First-principles data

When Al on W's site paired with one W vacancy in hexagonal Al5W (P6322) is calculated with r2SCAN (remark: not checked against measurements; its lowest form is Al vacancy plus 2 × Al on W's site; uses lower magnetic states in which it wasn't relaxed), the activation volume of migration in the basal plane is 4.9 Å³, the Vineyard attempt frequency in the basal plane is 950 THz and the unstable-mode frequency (magnitude) at the saddle point for a jump in the ab plane is 3.0 THz.
We ran r2SCAN on the V_Hf defect in tetragonal Al3Hf (I4/mmm) (Al3Ti-type structure) (remark: not checked against measurements) and found that its activation volume of migration in the basal plane is 0.3 Å³, its Vineyard attempt frequency in the basal plane is 68 THz and its unstable-mode frequency (magnitude) at the saddle point for a jump in the ab plane is 2.1 THz.
When the V_Al defect in hexagonal Al3Ir (P63/mmc) is calculated with r2SCAN (remark: not checked against measurements; the crystal distorts easily, so it may depend on the cell), the activation volume of migration in the basal plane is 0.0 Å³, the Vineyard attempt frequency in the basal plane is 1.2 THz and the unstable-mode frequency (magnitude) at the saddle point for a jump in the ab plane is 1.6 THz.
We ran r2SCAN on interstitial Al in Al3Y (P63/mmc) (remark: not checked against measurements) and found that its saddle-point volume minus initial-state volume for a jump along c is -0.3 Å³, its harmonic TST attempt frequency (Vineyard) for hops along c is 0.48 THz and its magnitude of the imaginary frequency at the saddle point along c is 2.4 THz.
When Nb on Si's site paired with one Si vacancy in hexagonal niobium disilicide (NbSi2) (P6222) is calculated with r2SCAN (remark: not checked against measurements), the saddle-point volume minus initial-state volume for a jump along c is 3.1 Å³, the harmonic TST attempt frequency (Vineyard) for hops along c is 18 THz and the magnitude of the imaginary frequency at the saddle point along c is 3.0 THz.
When Ti-Si divacancy in orthorhombic titanium monosilicide (TiSi) (Pnma) is calculated with r2SCAN (remark: not checked against measurements; uses lower magnetic states in which it wasn't relaxed), the saddle-point volume minus initial-state volume for a jump along c is -2.8 Å³, the harmonic TST attempt frequency (Vineyard) for hops along c is 530 THz and the magnitude of the imaginary frequency at the saddle point along c is 4.9 THz.
When the V_Ni defect in orthorhombic nickel monosilicide (NiSi) (Pnma) is calculated with r2SCAN (remark: not checked against measurements; a lower path may exist), the saddle-point volume minus initial-state volume for a jump along c is 3.4 Å³, the harmonic TST attempt frequency (Vineyard) for hops along c is 230 THz and the magnitude of the imaginary frequency at the saddle point along c is 4.7 THz.
When the V_Ru defect in tetragonal Ru2Al3 (I4/mmm) is calculated with r2SCAN (remark: not checked against measurements; uses lower magnetic states in which it wasn't relaxed), the activation volume of migration in the basal plane is 0.9 Å³, the Vineyard attempt frequency in the basal plane is 3.2 THz and the unstable-mode frequency (magnitude) at the saddle point for a jump in the ab plane is 3.3 THz.
When Rh on Si's site paired with one Si vacancy in orthorhombic Rh2Si (Pnma) is calculated with r2SCAN (remark: not checked against measurements; a lower path may exist), the ΔVm (b axis) is 7.1 Å³, the attempt frequency for hops along the b axis (Vineyard theory) is 3.7 THz and the magnitude of the imaginary frequency at the saddle point along b is 5.4 THz.
We ran r2SCAN on interstitial Zr in Zr4Al3 (P6/mmm) (remark: not checked against measurements; its lowest form is Zr on Al's site plus Al interstitial; a lower path may exist) and found that its saddle-point volume minus initial-state volume for a jump along c is 1.3 Å³, its harmonic TST attempt frequency (Vineyard) for hops along c is 15 THz and its magnitude of the imaginary frequency at the saddle point along c is 2.0 THz.
We ran r2SCAN on the Al_i defect in tetragonal vanadium trialuminide (Al3V) (I4/mmm) (Al3Ti-type structure) (remark: not checked against measurements; a lower path may exist; uses lower magnetic states in which it wasn't relaxed) and found that its saddle-point volume minus initial-state volume for a jump along c is 5.2 Å³, its harmonic TST attempt frequency (Vineyard) for hops along c is 2.6 THz and its magnitude of the imaginary frequency at the saddle point along c is 3.2 THz.